formula; space group; system; theory; remark; magnetic moment per atom [μ_B/atom]; lab value
trigonal Fe2Ni(10-11); P-3m1; 4.0 Å thin film; PBE; -; 2.11; -
monoclinic Co2CuAl(001); C2/c; 4.1 Å thin film; r2SCAN; -; 0.87; -
orthorhombic FeB; Pnma; -; PBE; -; 0.56; saturation moment per atom = 0.56 μB (extrapolated to 0 K)
FeNiB2; -; (010) slab, thickness ≈ 7 Å, indices referred to the ordered cell; PBE; -; 0.34; -
monoclinic Ru3Co(001); C2/m; 13.7 Å thin film; PBEsol; -; 0.16; -
LiTi2S4; Fd-3m; -; PBEsol; doubtful; 0.00; -
rhombohedral CoNiZrTiO6; R3; -; LDA; -; 0.50; -
PbO-type FeTe; -; ultrathin sheet, 1L; PBE; -; 0.96; -
alpha-Co; -; -; PBE; -; 1.58; saturation moment per atom = 1.72 μB (bulk)
monoclinic Ti3AlCrN5; Cm; -; PBEsol; -; 0.08; -
NiFe; -; (001) slab, approximately 9 Å thick, {110} in cubic notation, with ruthenium replacing the outermost iron; r2SCAN; -; 1.72; -
L12 Pd3Fe(111); Pm-3m; 11.0 Å thin film; PBE; -; 1.06; -
hexagonal FeCo2(11-20); P-6m2; 6.1 Å thin film; r2SCAN; -; 2.16; -
TiCoGe; P31m; -; PBE; -; 0.08; -
Ge2CrMoTe6; -; ultrathin sheet; HSE06; -; 0.60; -
cubic ordered Ba0.5Ca0.5RuO3; Fm-3m; -; RPBE; -; 0.33; -
GdLaO3; P3m1; (11-20) surface, 7.6 Å film; PBEsol; -; 1.40; -
rhombohedral Cr2FeCoO6; R3; -; PBEsol; -; 1.05; -
rhombohedral ordered Ge0.5Si0.5CrTe3; R3; ultrathin sheet, 4 ML; vdW-DF2; -; 0.60; -
Heusler MnNi2Ge(110); -; 6.1 Å thin film; LDA; -; 1.09; -
L11 NiCu; R-3m; -; RPBE; doubtful; 0.10; -
monoclinic CoFe; P21/m; -; PW91; -; 2.16; CoFe (CsCl type (B2), Pm-3m): saturation moment per atom = 2.35 μB (atomically ordered)
tetragonal Nb2CrFe(110); P4/mmm; 4.3 Å thin film; PBEsol; -; 0.41; -
Heusler Ni2MnSn; Fm-3m; (110) surface, 8.4 Å film; PBEsol; -; 1.08; -
monoclinic CrF2; P21/c; -; RPBE; -; 1.33; -
Zr; -; (111) slab, roughly 10 Å in thickness, outermost Zr sites occupied by Ti; RPBE; -; 0.59; -
D03 Mn3Si; -; -; PBEsol; doubtful; 0.27; -
Ni; -; (0001) slab, roughly 12 Å in thickness, outermost Ni sites occupied by Co; LDA; -; 0.97; -
tetragonal CrAu4(110); I4/m; 13.8 Å thin film; PW91; -; 0.80; -
orthorhombic MnCo3(110); Pmmm; 4.0 Å thin film; vdW-DF; doubtful: the cells may differ in a second way, such as a distortion that only some of them made, so their differences needn't come from the stated change; 2.23; -
monoclinic Fe4Ni(100); C2/m; 5.7 Å thin film; AM05; -; 2.33; -
rhombohedral RhCo; R-3m; -; PBE; -; 1.17; -